DFT results

With r²SCAN, we obtain for Zn₂Pb₂SSe₃ [P3m1, No. 156] a formation energy of -0.63 eV per atom.
With r²SCAN, we obtain for MoWSi₄ [P4/nmm, No. 129] (+2% biaxial strain parallel to (001)) a strain normal to the (001) plane of -0.617 %.